DFT results

formula  space group  case  theory  remark  result
pristine monoclinic ZrO₂(001)  -  surface Zr atom (bonded to 6 O; 0.9 Å below the adsorbate-free surface's top heavy atom) beside reacted EtOH (split into C2H5O (on Zr) and H (on O)), adsorbate coverage of 0.93 per nm²  r2SCAN on r2SCAN+rVV10 geometries  the surface is metastable, as it has a lower form; other products may be lower  ground-state Bader charge of Zr 2.66 e; Bader atomic charge q(Zr) in the core-hole final state, hole charge counted 2.70 e
monoclinic HfO₂  #14  pair made of a substitutional zirconium impurity at the hafnium site and a substitutional tantalum impurity at the hafnium site, charge +1, atom: Zr with 7 O at 2.03 to 2.33 Å, part of the defect  DFT-r2SCAN  -  ground-state Bader charge of Zr 2.66 e